Computed values

Crystal & Space group & System & Method & Remark & Result \\
\hline
hexagonal gallium nitride & - & complex of magnesium substituting for gallium and iron substituting for gallium, charge -1, spin 5/2, about Cs symmetry, nucleus: Mg with 4 N at 2.03 to 2.05 Å, part of the defect, 3.16 Å from the atom with the most spin & HSE06 hybrid DFT & the isotropic part lacks core polarization & smallest-magnitude principal value of the ²⁵Mg hyperfine tensor -0.13 MHz; principal value of A(²⁵Mg) with the second-largest magnitude -0.24 MHz; ²⁵Mg principal hyperfine coupling constant of largest magnitude -0.65 MHz \\
reaction Al(CH3CH(CH2)CH3)3Cl* + Cu* → Al(CH3CH(CH2)CH3)2Cl* + Cu(CH3CH(CH2)CH3)* on Al/Cu-terminated θ-CuAl2(101) & - & - & harmonic transition-state theory on r2SCAN+rVV10//rev-vdW-DF2 & the same calculation in rev-vdW-DF2 missed its lab check on barriers; a bond is so stretched that an adsorbate may be little more than its pieces; only an estimate, as no saddle converged & log10 of the backward rate constant in site⁻¹ s⁻¹ at 300 °C and unit coverages 0.6 \\
α-quartz silica & P3_221 & complex of an oxygen-site vacancy and hafnium substituting for silicon, charge +2, atom: Hf with 6 O at 1.88 to 2.59 Å, part of the defect & r2SCAN ΔSCF & such values missed their lab check, which had only other elements; an unsure alignment; the frozen core may make Hf's shifts 10 to 20% too large & Hf 4f binding energy minus that of hafnium substituting for silicon in charge state 0 2.05 eV; initial-state component of the Hf 4f XPS chemical shift, referenced to hafnium substituting for silicon in the 0 charge state 2.16 eV \\
bare Co(0001) & - & Al atom (in C2H6Al; bonded to 2 C, and to 3 Co of the surface) of the adsorbed product of the step AlHMe2 → AlMe2* + H*, coverage 1.19 per nm² & PBEsol ΔSCF on r2SCAN+rVV10 geometries & not checked against measurements; the product may have lower forms & core-level Al 2p3/2 binding-energy shift (relative to Al bonded to H and 2 C in gaseous AlHMe2, after adding the adsorbate-free surface's work function) -2.37 eV \\
α-Al2O3 & R-3c & Hf on Al's site next to Si on Al's site, charge -2, atom: Hf with 6 O at 1.98 to 2.24 Å, part of the defect & r2SCAN ΔSCF & such values missed their lab check, which had only other elements; the frozen core may make Hf's shifts 10 to 20% too large & initial-state component of the Hf 4f XPS chemical shift, referenced to hafnium substituting for aluminum in the +1 charge state -2.62 eV \\
wurtzite AlN & P63mc & Hf on Al's site next to a vacancy of Al, charge +1, spin 3/2, about Cs symmetry, nucleus: N with 3 Al at 1.89 to 1.94 Å, 3.54 Å from the atom with the most spin & r2SCAN on HSE06 geometries & the ground state is unsure; in a test radical the isotropic part was over 25% off the all-electron value & isotropic part of the nitrogen-14 hyperfine tensor 16.8 MHz; ¹⁴N anisotropic hyperfine constant b (A∥ = a + 2b) 11.8 MHz \\
bare Ni(111) & - & ordered monolayer of the alcohol C8H18O (R-OH → RO* + ½ H2, R = octyl), 3.85 molecules per nm², 1 per cell & BEEF-vdW on rev-vdW-DF2 geometries & not checked against measurements & monolayer formation energy per molecule from the uncoated substrate and the vapor (negative values favorable) -0.75 eV; work function of the surface without the monolayer 5.28 eV \\
the reaction WBr5* → WBr4* + Br* on Si-terminated tetragonal WSi2(112) precovered with 3.2 N(CH3)2 per nm² & - & 1.24 nm² cell & RPBE//rev-vdW-DF2 & the barrier may be too high, as the path starts above the reactants' lowest state; the surface itself rearranges; the layer rearranges into a higher form than its reference, and a lower one may exist & E_TS relative to the gas-phase reactant 2.23 eV; transition-state destabilisation relative to the clean surface, both energies referenced to the gas (positive = less stable) 4.00 eV \\
lone Ti ad-atom on Ru(10-10) & - & - & RPBE & the same calculation in r2SCAN+rVV10 missed its lab check on metal adatoms; the program warned about an electronic state; the slab's magnetism may be an artefact & E_ad, free-atom reference (negative for exothermic adsorption) -5.788 eV \\
tungsten (110) (clean starting surface, added hydrogen coverage 28.3 nm⁻²) & - & recoil ejection of WH from the surface, kick along the outward normal to the group WH as a whole, which has 10 W-W and 4 W-H bonds to the surface and whose W lies 1.73 Å below the highest atom, 0.85 nm² cell at 0 K, one trajectory after a recoil of 11.28 eV, the departing fragment being the kicked atoms with any ligands that hung on them, less any that have broken away & r2SCAN molecular dynamics & - & Δz(t = 178.2 fs) of the outgoing fragment 3.50 Å; Δz(t = 249.14 fs) of the outgoing fragment 4.00 Å; Δz(t = 332.56 fs) of the outgoing fragment 4.51 Å; Δz(t = 420.19 fs) of the outgoing fragment 5.01 Å \\
CF2C(OH)CHC(CF3)OH* → CF3C(O)CHC(CF2)OH* + H* step on the (001) face of Al/Cu-terminated η2-CuAl, indexed with b < c < a & - & - & rev-vdW-DF2 & not checked against measurements & energy change of the surface reaction, each species adsorbed on its own -0.63 eV \\
six-coordinate site of α-AlF3(01-12) & - & reaction Al* + PEt3(g) → Al(PEt3)* at a top Al atom (originally bonded to 6 F), periodic surface cell, 1.92 nm² in area & r2SCAN+rVV10 & not checked against measurements; a state may be metastable & ligand uptake energy (negative = exothermic) -2.01 eV \\
bixbyite In2O3 & Ia-3 & Ag on In's site, charge +1, spin 1/2, on the In site with 6 O at a mean 2.18 Å, about Ci symmetry & r2SCAN on HSE06 geometries & - & summed spin population Σρ(Ag) 0.30 electrons; summed spin population Σρ(In) -0.01 electrons; summed spin population Σρ(O) 0.71 electrons \\
a free-standing (111) film of 6 cation layers cut from monoclinic (P21/c) ZrO2 & - & bare, doped with 1 Ti for Zr per 49 Å² cell, dopants in the second cation layer & r2SCAN+rVV10 & not checked against measurements & mean change on doping in the bond vectors of cation layer 1, counted from the face near the dopants 0.07 Å; mean change on doping in the bond vectors of cation layer 2, counted from the face near the dopants 0.10 Å; mean change on doping in the bond vectors of cation layer 3, counted from the face near the dopants 0.04 Å; mean change on doping in the bond vectors of cation layer 4, counted from the face near the dopants 0.02 Å; mean change on doping in the bond vectors of cation layer 5, counted from the face near the dopants 0.01 Å; mean change on doping in the bond vectors of cation layer 6, counted from the face near the dopants 0.00 Å \\
otherwise clean InP(110) surface & - & reaction AsH3(g) + Cl* → AsH2* + HCl(g) (exchange with a surface group; the molecule's H atom bonds to the surface group's Cl atom, and the rest of the molecule stays on the surface) at a surface In atom, adjacent P-H group, surface supercell of 1.47 nm² & RPBE//r2SCAN+rVV10 & not checked against measurements; the barrier may be largely the molecule's release from another site; the saddle may be that of another motion & activation energy with respect to the adsorbed reactant 0.98 eV; E_TS relative to separated reactants 0.76 eV; energy barrier of the reverse surface reaction, from adsorbed products 0.00 eV; overall reaction barrier, maximum energy rise from any state to a subsequent state, including product desorption 1.01 eV \\
a shorted capacitor of polar (Pca21) ZrO2 (001) between Au(111) electrodes & - & 8 cation planes thick, fcc Au strained to fit the film, abrupt single-domain model, polarization counted from cubic fluorite & PBEsol on r2SCAN+rVV10 geometries & not checked against measurements; an electrode reconstructed & electric field across the film thickness (negative when opposing the polarisation) 1.0 MV/cm \\